Computed values

We ran hybrid DFT (HSE06) on V_O defect in the interface region of a-HfO2 on a-InGa3Zn2O8 (5.5 Å into the amorphous HfO2 from interface 2, at a site bonded to 4 Hf) (remark: one site in one model; this method missed its lab check) and found that its Fermi contact coupling of 177Hf at the atom carrying the most spin, charge state +1 is 220.4 MHz.

We ran hybrid DFT (HSE06) on an O vacancy near the interface of amorphous HfO2 on amorphous InGaZn4O7 (5.4 Å into the amorphous HfO2 from interface 1, at a site bonded to 3 Hf) (remark: one site in one model; this method missed its lab check) and found that its Fermi contact coupling of 177Hf at the atom carrying the most spin, charge state +1 is 140.8 MHz.